Computed values

A Hf atom occupying an In lattice site adjacent to a Zn atom occupying an In lattice site (HfIn–ZnIn) in bixbyite indium oxide (#206) (charge +1, spin 1/2, on the In site with 6 O at a mean 2.19 Å and the In site with 6 O at a mean 2.19 Å, about C1 symmetry, nucleus: In with 6 O at 2.16 to 2.24 Å, 2.24 Å from the atom with the most spin) was studied in PBEsol on HSE06 geometries (remark: a lower, rearranged state exists), where its e²Qq/h of ¹¹⁵In equals 146 MHz and its site spin magnetisation (Voronoi-cell integration) equals -0.002 electrons.